DFT results

monoclinic Ag3KSe2 (space group C2/m, No. 12), (010)-plane biaxial strain: +1.6%
functional: GGA-PBEsol
longest distance from Se to its first shell of neighbours: 2.730 Å
strain normal to the (010) plane: -1.091 %

orthorhombic SnZnO3 (space group Pnma, No. 62)
functional: MACE-MPA-0 (machine-learned potential)
volume: 11.5 Å³/atom

CoNi3Si8 (space group Cmmm), -3% uniaxial strain along [001]
functional: vdW-DF
theoretical band gap: 0.00 eV

trigonal VSbS3 (space group P3m1, No. 156)
functional: LDA
density of states within about 0.2 eV of the Fermi level: 0.352 states/eV per atom
spin polarisation near the Fermi level: 89.11 %
largest spin moment on one atom: 1.726 μB